Calculated properties

## Cd$_4$Hg$_2$S$_3$Se$_3$ in P3m1, neutral selenium-on-sulfur antisite defect (SeS) (next to 1 Cd and 3 Hg), 36-atom supercell, elemental reference states
SevenNet-l3i5+D3(BJ) (machine-learned potential) results
formation energy: 0.11 eV

## Ga$_4$Al$_2$AsP$_5$ in P1
MS2 results
remark: doubtful
electron effective mass: 0.33 m_e